wurtzite SiC, +1.5% biaxial strain in the (0001) plane | PBEsol | strain energy per atom: 7.728 meV per atom | mean in-plane stress σ∥ (positive = tensile): 8.486 GPa
IrMoO5 in Amm2, -1.6% biaxial strain in the (001) plane | PBEsol | strain energy per atom: 12.90 meV per atom | mean in-plane stress σ∥ (positive = tensile): -9.965 GPa
CsRbCu2Hf2N4 in I-42m, +0.5% biaxial strain in the (001) plane | optB88-vdW | strain energy per atom: 0.647 meV per atom | mean in-plane stress σ∥ (positive = tensile): 1.059 GPa
hexagonal-diamond Ge in P63/mmc, -1.6% biaxial strain in the (10-10) plane | LDA | strain energy per atom: 5.948 meV per atom | mean in-plane stress σ∥ (positive = tensile): -2.628 GPa
AlB5P6 in Cm, -0.8% uniaxial strain along [100] | PET-OMat-S (machine-learned potential) | strain energy per atom: 0.711 meV per atom | uniaxial normal stress (compression negative): -2.141 GPa
Ca3PbF8 in Cmmm, -3% biaxial strain in the (001) plane | PET-MAD-S 1.6 (machine-learned potential) | strain energy per atom: 11.59 meV per atom | mean in-plane stress σ∥ (positive = tensile): -4.434 GPa
ordered Ge0.75Si0.25O2 in Cmmm, +0.5% biaxial strain in the (100) plane | rigid-ion Morse (force field) | strain energy per atom: 0.855 meV per atom | mean in-plane stress σ∥ (positive = tensile): 2.975 GPa
NiCu7 in Fm-3m, +2% biaxial strain in the (001) plane | EAM (force field) | strain energy per atom: 3.205 meV per atom | mean in-plane stress σ∥ (positive = tensile): 2.016 GPa
ScInGa2O6 in P-3m1, -2% biaxial strain in the (10-10) plane | PBEsol | strain energy per atom: 8.388 meV per atom | mean in-plane stress σ∥ (positive = tensile): -5.742 GPa
rutile (TiO2), +2.4% biaxial strain in the (110) plane | rigid-ion Morse (force field) | strain energy per atom: 18.22 meV per atom | mean in-plane stress σ∥ (positive = tensile): 11.10 GPa
NbMoN2 in P63/mmc, +2.4% uniaxial strain along [0001] | MACE-MPA-0 (machine-learned potential) | strain energy per atom: 14.18 meV per atom | uniaxial normal stress (compression negative): 18.32 GPa
HfSeTe, sheet, +4.8% biaxial strain in its plane | RPBE | strain energy per atom: 43.23 meV per atom | mean normal membrane stress (tension positive): 2.910 N/m
cubic ZnTe, +1.6% uniaxial strain along [001], other dimensions held | PBE | strain energy per atom: 1.318 meV per atom | uniaxial normal stress (compression negative): 0.998 GPa
In4Al2N3As3 in Pmm2, -3% biaxial strain in the (001) plane | MACE-MPA-0 (machine-learned potential) (remark: doubtful: it relaxed to a cell whose proportions differ from the given one's by over 8%) | strain energy per atom: 6.227 meV per atom | mean in-plane stress σ∥ (positive = tensile): -1.819 GPa
ordered W0.5Mo0.5S2 in P-6m2, +2% biaxial strain in the (0001) plane | GFN1-xTB (tight binding) | strain energy per atom: 8.922 meV per atom | mean in-plane stress σ∥ (positive = tensile): 3.989 GPa
zinc-blende CuBr, +1.6% uniaxial strain along [110] | BLYP | strain energy per atom: 0.621 meV per atom | uniaxial normal stress (compression negative): 0.470 GPa
Se in P3121, -1.6% biaxial strain in the (0001) plane | r²SCAN+D3(BJ) (remark: doubtful: it relaxed to a cell whose proportions differ from the given one's by over 8%) | strain energy per atom: 1.214 meV per atom | mean in-plane stress σ∥ (positive = tensile): -0.355 GPa
Fe3Ni2 in Fmmm, +1% biaxial strain in the (001) plane, other dimensions held | EAM (force field) | strain energy per atom: 3.090 meV per atom | mean in-plane stress σ∥ (positive = tensile): 4.301 GPa
In3Ga3S2Se4 in Cm, -2.25% biaxial strain in the (001) plane, other dimensions held | SevenNet-0+D3(BJ) (machine-learned potential) | strain energy per atom: 6.436 meV per atom | mean in-plane stress σ∥ (positive = tensile): -1.897 GPa
BiSb in P21/m, -3% uniaxial strain along [001], other dimensions held | PBE (remark: doubtful) | strain energy per atom: 10.19 meV per atom
Cs2MnFeS4 in Imm2, -2% biaxial strain in the (001) plane | PET-OMat-S (machine-learned potential) (remark: not the ground state) | strain energy per atom: 2.220 meV per atom | mean in-plane stress σ∥ (positive = tensile): -0.657 GPa
SiGe in P3m1, +1.6% biaxial strain in the (0001) plane | PET-OMAD-S (machine-learned potential) | strain energy per atom: 5.804 meV per atom | mean in-plane stress σ∥ (positive = tensile): 2.663 GPa
2H-WSe2, -0.8% uniaxial strain along [1-100] | GFN1-xTB (tight binding) | strain energy per atom: 0.679 meV per atom | uniaxial normal stress (compression negative): -1.438 GPa
ScInAl2O6 in R3, +1% biaxial strain in the (11-20) plane | RPBE | strain energy per atom: 1.860 meV per atom | mean in-plane stress σ∥ (positive = tensile): 2.807 GPa